{"compound": "Ti3Ge2Si", "space_group": "P63/mmc", "method": "GGA-PBE", "atomic volume [Å³ per atom]": 17.3}
{"compound": "Li11Gd2Pb5", "space_group": "P-3m1", "method": "PBE+U", "atomic volume [Å³ per atom]": 22.1}
{"compound": "InGa3P4", "space_group": "R3m", "method": "GFN1-xTB (tight binding)", "atomic volume [Å³ per atom]": 23.1}
{"compound": "TiV2MoN4", "space_group": "P3m1", "system": "P3m1 atomic arrangement with 9% mixed pairs", "method": "GFN1-xTB (tight binding)", "atomic volume [Å³ per atom]": 8.9}